Simulation summary

According to r²SCAN, thallic phosphate (space group Cmcm) has a net magnetic moment μ of 0.00 μB/atom.
According to r²SCAN+rVV10, InNi6Te2 (space group I-4m2) has a net magnetic moment μ of 0.00 μB/atom.
At the r²SCAN level, CaMg7O64Zn56 (space group Cm) shows a net magnetic moment μ of 0.00 μB/atom.
At the r²SCAN+U level, F48Gd7V8Y (space group Fm-3m) (remark: the magnetic order is undecided) shows a net magnetic moment μ of 0.52 μB/atom.
According to r²SCAN+rVV10, CTa2Zr (space group Cmmm) has a net magnetic moment μ of 0.00 μB/atom.
According to B3LYP, ordered Au2Te0.0625S0.9375 (space group P-43m) has a net magnetic moment μ of 0.00 μB/atom.
According to r²SCAN, Al2NTa3 (space group P4132) has a net magnetic moment μ of 0.00 μB/atom.
According to PBEsol, Al35SiAs36 (space group P-3m1) has a net magnetic moment μ of 0.00 μB/atom.
At the PBEsol level, HfNbB3 (space group Cmcm) shows a net magnetic moment μ of 0.00 μB/atom.
According to r²SCAN, Mo3Pd13 (space group Amm2) has a net magnetic moment μ of 0.00 μB/atom.
At the r²SCAN level, PtTe5 (space group P2/m) shows a net magnetic moment μ of 0.00 μB/atom.
According to r²SCAN, BaPtZn (space group P63/mmc) has a net magnetic moment μ of 0.00 μB/atom.
At the r²SCAN+rVV10 level, PbSn3 (space group P-4m2) shows a net magnetic moment μ of 0.00 μB/atom.
At the r²SCAN+rVV10 level, NdSbSe (space group P4/nmm) (remark: 4f moments left out) shows a net magnetic moment μ of 0.00 μB/atom.
At the r²SCANh level, OSeZr (space group P213) shows a net magnetic moment μ of 0.00 μB/atom.
According to r²SCAN+rVV10, Ba2Bi4Cd3 (space group Cmce) has a net magnetic moment μ of 0.00 μB/atom.